First-principles data

formula	space group	system	experiment	method	computed direct band gap [eV]
In2AlP2As	#156	biaxial ε∥ = -4.5%, (0001) plane	-	M06	2.158
GaGeTe	#12	-	-	r2SCAN+rVV10	0.519
ZnAl2SeTe3	P1	-2.25% uniaxial strain along [001]	-	TASK	2.955
Mo3SSe4Te	Cm	-1.2% biaxial strain in the (100) plane	-	optB86b-vdW	1.271
chalcopyrite ZnGeN2	-	-	ZnGeN2 (orthorhombic, Pna21): band gap = 3.3 eV (direct)	PBEsol	1.606
Sc2InAlN4	Pm	+2% uniaxial strain along [010]	-	HSE06	3.223
HgBiOTe	#5	-	-	HSE06	1.633
K2SrTa2O7	I4/mmm	at 9 GPa	-	PBEsol	2.396
MgSnPAs	#24	-	-	HSE12	1.930
BeTe	#136	under 1 GPa	BeTe (F-43m) at ambient pressure: smallest direct gap = 4.1 eV (298 K)	LDA	2.097
ThO2	#225	-	optical gap = 6.0 eV (approximate value)	r2SCAN	4.996
LiHgCl3	#12	-	-	rVV10	1.991